Computed values

non-crystalline Si<sub>0.71</sub>Mg<sub>0.29</sub>O<sub>1.71</sub> by r2SCAN+rVV10 (remark: a learned potential made the glass) => minimum thermal conductivity κ<sub>min</sub> at 300 K from the Cahill model 1.1 W m⁻¹ K⁻¹, high-temperature limit of the Cahill-Pohl minimum thermal conductivity 1.3 W m⁻¹ K⁻¹, longitudinal sound velocity 6.13 km/s, S-wave velocity 3.53 km/s